First-principles data

Crystal, Symmetry, Case, Functional, Result
tetragonal GaHg2CuSe4 (001) surface, I-4, "outermost layer CuHg, subsurface 2 Se and, on the other side, outermost layer 2 Se, subsurface HgGa", r²SCAN+rVV10, average surface energy 0.70 J m-2; tensile surface stress averaged over both faces and all in-plane directions 0.9 N/m
monoclinic NH4NaMnP2O7·3H2O (010) surface, Cc, "outermost layer H, subsurface 2 H, from the bulk band edges", HSE06, valence band maximum below the vacuum level 5.89 eV